Cu2O(100) with 5.6 bridging OH/nm² (model of native copper oxide), reaction Ru(C6H6)(chd) → C12H13Ru* + H* (by C-H scission, and then H2O leaves to the gas, taking the surface's OH with it; Ru(C6H6)(chd) = (benzene)(1,3-cyclohexadiene)ruthenium), 1.43 nm² cell, gas at 10 Pa | transition-state theory on HSE06-D3(BJ)//r2SCAN+rVV10 (remark: r2SCAN+rVV10 missed its lab check on sticking probabilities; a lower path may exist; an upper limit) | log10 of the net rate per site in s⁻¹ at 150 °C, ignoring competing reactions -7.1 | log10 of the net rate per site in s⁻¹ at 250 °C, ignoring competing reactions -5.9 | log10 of the net rate per site in s⁻¹ at 350 °C, ignoring competing reactions -5.0 | log10 of the net rate per site in s⁻¹ at 450 °C, ignoring competing reactions -4.3
a-Al2O3 with an OH site density of 7.2 sites/nm², reaction O-H* + EtI → O-C2H5* + HI (EtI = iodoethane), 1.11 nm² cell, gas at 10 Pa | transition-state theory on optB88-vdW//r2SCAN+rVV10 (remark: r2SCAN+rVV10 missed its lab check on sticking probabilities; one patch of a glass that a learned potential made; other bonds change too; the slab has a lower form) | log10 of the net rate per site in s⁻¹ at 150 °C, ignoring competing reactions -1.7 | log10 of the net rate per site in s⁻¹ at 250 °C, ignoring competing reactions -1.4 | log10 of the net rate per site in s⁻¹ at 350 °C, ignoring competing reactions -1.3 | log10 of the net rate per site in s⁻¹ at 450 °C, ignoring competing reactions -1.1
a-SiO2 with an OH site density of 4.1 sites/nm², reaction O-H* + Hf(NEtMe)4 → O-Hf(NEtMe)3* + HNEtMe (with further changes of bonds; Hf(NEtMe)4 = tetrakis(ethylmethylamido)hafnium), 1.45 nm² cell, gas at 10 Pa | transition-state theory on HSE06-D3(BJ)//r2SCAN+rVV10 (remark: r2SCAN+rVV10 missed its lab check on sticking probabilities; an upper limit; no saddle was found; one patch of a glass that a learned potential made; other bonds change too; the slab has a lower form) | log10 of the net rate per site in s⁻¹ at 150 °C, ignoring competing reactions 4.1 | log10 of the net rate per site in s⁻¹ at 250 °C, ignoring competing reactions 4.1 | log10 of the net rate per site in s⁻¹ at 350 °C, ignoring competing reactions 4.0 | log10 of the net rate per site in s⁻¹ at 450 °C, ignoring competing reactions 4.0
hydroxylated monoclinic ZrO2(-111) facet bearing 4.5 bridging OH groups per square nanometer, reaction Ru(tmm)(CO)3 → Ru(tmm)(CO)2* + CO (Ru(tmm)(CO)3 = tricarbonyl(trimethylenemethane)ruthenium) at a full inhibitor layer of acetylacetone (enol) (bound by Hacac + OH* → C5H7O2* + H2O; 3.0 per nm²), less one molecule per cell,, 1.33 nm² cell, gas at 10 Pa | transition-state theory on rev-vdW-DF2//r2SCAN+rVV10 (remark: not checked against measurements; a spectator ligand has slipped on or left its metal; the reference layer relaxed to a lower form; with estimated vibrations) | log10 of the net rate per site in s⁻¹ at 150 °C, ignoring competing reactions -20.7 | log10 of the net rate per site in s⁻¹ at 250 °C, ignoring competing reactions -16.9 | log10 of the net rate per site in s⁻¹ at 350 °C, ignoring competing reactions -14.3
Si(100)-(2×1), with one H on each dimer atom, reaction EtOH → OEt* + H* (by O-H scission, opening one of the surface's Si-Si bonds; EtOH = ethanol), 1.18 nm² cell, gas at 10 Pa | transition-state theory on r2SCAN+rVV10 (remark: this method missed its lab check on sticking probabilities) | log10 of the net rate per site in s⁻¹ at 150 °C, ignoring competing reactions -9.7 | log10 of the net rate per site in s⁻¹ at 250 °C, ignoring competing reactions -7.8 | log10 of the net rate per site in s⁻¹ at 350 °C, ignoring competing reactions -6.4 | log10 of the net rate per site in s⁻¹ at 450 °C, ignoring competing reactions -5.9
amorphous Si3N4 surface with 4.3 NH2 nm⁻² and 4.3 NH nm⁻², reaction MoF6 → MoF5* + F* (opening one of the surface's Si-N bonds), 1.16 nm² cell, gas at 10 Pa | transition-state theory on rev-vdW-DF2//r2SCAN+rVV10 (remark: this method missed its lab check on sticking probabilities; its edge-sharing tetrahedra may be unusually reactive; one patch of a glass that a learned potential made; the product can fall back, so it assumes a further step that takes 1 s; the slab has a lower form; with estimated vibrations) | log10 of the net rate per site in s⁻¹ at 150 °C, ignoring competing reactions 3.6 | log10 of the net rate per site in s⁻¹ at 250 °C, ignoring competing reactions 1.7 | log10 of the net rate per site in s⁻¹ at 350 °C, ignoring competing reactions -0.7 | log10 of the net rate per site in s⁻¹ at 450 °C, ignoring competing reactions -2.5
bare ruthenium(0001), reaction RuO4 → RuO3* + O* at a full inhibitor layer of butanal (bound by butanal → C4H7O* + ½ H2; 3.8 per nm²), 1.57 nm² cell, gas at 10 Pa | transition-state theory on optB88-vdW//r2SCAN+rVV10 (remark: not checked against measurements; from a constrained structure, not a true saddle; the adsorbed precursor is ionized, so this holds only at about one per cell; the inhibitors move aside, over an unknown barrier; the rate leaves out the wait in a deeper state, so may be far too fast; the top may be a constrained point on the way into the layer; with estimated vibrations) | log10 of the net rate per site in s⁻¹ at 150 °C, ignoring competing reactions 3.9 | log10 of the net rate per site in s⁻¹ at 250 °C, ignoring competing reactions 3.8 | log10 of the net rate per site in s⁻¹ at 350 °C, ignoring competing reactions 3.4
clean TiN(100), reaction [C2H3O2]* + MoF6 → F* + [C2H3O2]MoF5* at a full inhibitor layer of acetic acid (bound by AcOH → C2H3O2* + ½ H2; 5.6 per nm²), 1.78 nm² cell, gas at 10 Pa | transition-state theory on rev-vdW-DF2//r2SCAN+rVV10 (remark: not checked against measurements; each molecule is taken to wait as the bound ion; from a constrained structure, not a true saddle; its electronic state is in doubt; the adsorbed precursor is ionized, so this holds only at about one per cell; the product can fall back, so it assumes a further step that takes 1 s; with estimated vibrations) | log10 of the net rate per site in s⁻¹ at 250 °C, ignoring competing reactions -3.9 | log10 of the net rate per site in s⁻¹ at 400 °C, ignoring competing reactions -5.1 | log10 of the net rate per site in s⁻¹ at 550 °C, ignoring competing reactions -6.5
bare molybdenum(110), reaction MoOCl4 → MoOCl3* + Cl* at a full inhibitor layer of trimethoxy(propyl)silane (bound by Si(nPr)(OMe)3 → SiC5H13O2* + CH2O* + ½ H2; 2.0 per nm²), 1.54 nm² cell, gas at 10 Pa | transition-state theory on r2SCAN+rVV10 (remark: not checked against measurements; an unconfirmed saddle; the inhibitors move aside, over an unknown barrier; the product can fall back, so it assumes a further step that takes 1 s; with estimated vibrations) | log10 of the net rate per site in s⁻¹ at 250 °C, ignoring competing reactions 0.5 | log10 of the net rate per site in s⁻¹ at 400 °C, ignoring competing reactions 0.4 | log10 of the net rate per site in s⁻¹ at 550 °C, ignoring competing reactions 0.3
bare tungsten(110), reaction AlMe3 → AlMe2* + Me* (AlMe3 = trimethylaluminium) at a full inhibitor layer of aniline (bound by aniline → C6H6N* + ½ H2; 2.0 per nm²), 1.48 nm² cell, gas at 10 Pa | transition-state theory on r2SCAN+rVV10 (remark: not checked against measurements; the product can fall back, so it assumes a further step that takes 1 s; with estimated vibrations) | log10 of the net rate per site in s⁻¹ at 150 °C, ignoring competing reactions 4.5 | log10 of the net rate per site in s⁻¹ at 250 °C, ignoring competing reactions 2.6 | log10 of the net rate per site in s⁻¹ at 350 °C, ignoring competing reactions -0.2
a-HfO2 (6.7 OH/nm²) after dissociative adsorption of MoOCl4 into MoOCl3* and Cl*, reaction MoOCl3* + H2 → MoHCl3(OH)* (with further changes of bonds), 1.19 nm² cell, gas at 10 Pa | transition-state theory on r2SCAN+rVV10 (remark: not checked against measurements; one patch of a glass that a learned potential made; other bonds change too; the precursor's own reaction is doubtful; the product can fall back, so it assumes a further step that takes 1 s; the reference surface relaxed to a lower form; with estimated vibrations) | log10 of the net rate per site in s⁻¹ at 150 °C, ignoring competing reactions -18.6 | log10 of the net rate per site in s⁻¹ at 250 °C, ignoring competing reactions -14.6 | log10 of the net rate per site in s⁻¹ at 350 °C, ignoring competing reactions -13.2 | log10 of the net rate per site in s⁻¹ at 450 °C, ignoring competing reactions -13.0
bare copper(111), reaction triazole → C2H2N3* + H* (by C-H scission; triazole = 1,2,4-triazole), 0.88 nm² cell, gas at 10 Pa | transition-state theory on optB88-vdW//r2SCAN+rVV10 (remark: r2SCAN+rVV10 missed its lab check on sticking probabilities; assumes that the H is carried off; with estimated vibrations) | log10 of the net rate per site in s⁻¹ at 150 °C, ignoring competing reactions -4.8 | log10 of the net rate per site in s⁻¹ at 250 °C, ignoring competing reactions -3.8 | log10 of the net rate per site in s⁻¹ at 350 °C, ignoring competing reactions -3.1 | log10 of the net rate per site in s⁻¹ at 450 °C, ignoring competing reactions -2.6
a-TiO2 with an OH site density of 4.1 sites/nm², reaction Ru(dmbd)(CO)3 → Ru(dmbd)(CO)2* + CO (Ru(dmbd)(CO)3 = tricarbonyl(2,3-dimethylbutadiene)ruthenium), 1.46 nm² cell, gas at 10 Pa | transition-state theory on optB88-vdW//r2SCAN+rVV10 (remark: r2SCAN+rVV10 missed its lab check on sticking probabilities; one patch of a glass that a learned potential made; with estimated vibrations) | log10 of the net rate per site in s⁻¹ at 150 °C, ignoring competing reactions -8.4 | log10 of the net rate per site in s⁻¹ at 250 °C, ignoring competing reactions -7.0 | log10 of the net rate per site in s⁻¹ at 350 °C, ignoring competing reactions -6.1 | log10 of the net rate per site in s⁻¹ at 450 °C, ignoring competing reactions -5.4
AlN(0001) with a mixed 3:1 NH2:NH3 termination, one group on every top Al atom, reaction N-H* + Ru(chd)(CO)3 → N-Ru(CO)3(chd·H)* (with further changes of bonds; Ru(chd)(CO)3 = tricarbonyl(1,3-cyclohexadiene)ruthenium), 1.00 nm² cell, gas at 10 Pa | transition-state theory on optB88-vdW//r2SCAN+rVV10 (remark: r2SCAN+rVV10 missed its lab check on sticking probabilities; includes a surface proton's move; other bonds change too; the polar slab has an unscreened field; the product can fall back, so it assumes a further step that takes 1 s; with estimated vibrations) | log10 of the net rate per site in s⁻¹ at 150 °C, ignoring competing reactions -28.8 | log10 of the net rate per site in s⁻¹ at 250 °C, ignoring competing reactions -25.9 | log10 of the net rate per site in s⁻¹ at 350 °C, ignoring competing reactions -23.9 | log10 of the net rate per site in s⁻¹ at 450 °C, ignoring competing reactions -22.4
a-Ta2O5 with an OH site density of 4.7 sites/nm², reaction O-H* + Hf(NMe2)4 → O-Hf(NMe2)3* + HNMe2 (Hf(NMe2)4 = tetrakis(dimethylamido)hafnium) at a full inhibitor layer of aniline (bound by aniline + OH* → C6H6N* + H2O; 3.9 per nm²), less one molecule per cell,, 1.27 nm² cell, gas at 10 Pa | transition-state theory on HSE06-D3(BJ)//r2SCAN+rVV10 (remark: not checked against measurements; from a constrained structure, not a true saddle; one patch of a glass that a learned potential made; the slab has a lower form; the top may be a constrained point on the way into the layer; with estimated vibrations) | log10 of the net rate per site in s⁻¹ at 150 °C, ignoring competing reactions -1.6 | log10 of the net rate per site in s⁻¹ at 250 °C, ignoring competing reactions -2.6 | log10 of the net rate per site in s⁻¹ at 350 °C, ignoring competing reactions -3.3
bare cobalt(0001), reaction Ru(EtCp)2 → C14H17Ru* + H* (by C-H scission; Ru(EtCp)2 = bis(ethylcyclopentadienyl)ruthenium) at a full inhibitor layer of 3-hexyne (bound by hexyne → C6H9* + ½ H2; 3.4 per nm²), 1.47 nm² cell, gas at 10 Pa | transition-state theory on optB88-vdW//r2SCAN+rVV10 (remark: not checked against measurements; a higher saddle may lie on the way; an unconfirmed saddle; assumes that the H is carried off; with estimated vibrations) | log10 of the net rate per site in s⁻¹ at 150 °C, ignoring competing reactions -15.5 | log10 of the net rate per site in s⁻¹ at 250 °C, ignoring competing reactions -12.8 | log10 of the net rate per site in s⁻¹ at 350 °C, ignoring competing reactions -10.9
bare tetragonal W2N(001), of the β-Mo2N type, reaction H2 → H* + H* (with one H going to the surface's N), 1.46 nm² cell, gas at 10 Pa | transition-state theory on rev-vdW-DF2//r2SCAN+rVV10 (remark: r2SCAN+rVV10 missed its lab check on barriers; its electronic state is in doubt; the adsorbed molecule has a nearly broken bond; the product can fall back, so it assumes a further step that takes 1 s; the slab has a lower form; with estimated vibrations) | log10 of the net rate per site in s⁻¹ at 150 °C, ignoring competing reactions -8.7 | log10 of the net rate per site in s⁻¹ at 250 °C, ignoring competing reactions -9.0 | log10 of the net rate per site in s⁻¹ at 350 °C, ignoring competing reactions -9.3 | log10 of the net rate per site in s⁻¹ at 450 °C, ignoring competing reactions -9.4
bare C54-TiSi2(001), reaction [C4H10O3P]H* + Hf(NMe2)4 → [C4H10O3P]Hf(NMe2)3* + HNMe2 (Hf(NMe2)4 = tetrakis(dimethylamido)hafnium) at a full inhibitor layer of butylphosphonic acid (bound by BuPO3H2 → PC4H10O3* + H*; 3.8 per nm²), 1.57 nm² cell, gas at 10 Pa | transition-state theory on r2SCAN+rVV10 (remark: not checked against measurements; from a constrained structure, not a true saddle; other bonds change too; the slab has a lower form; the top may be a constrained point on the way into the layer; with estimated vibrations) | log10 of the net rate per site in s⁻¹ at 150 °C, ignoring competing reactions -2.4 | log10 of the net rate per site in s⁻¹ at 250 °C, ignoring competing reactions -3.2 | log10 of the net rate per site in s⁻¹ at 350 °C, ignoring competing reactions -3.8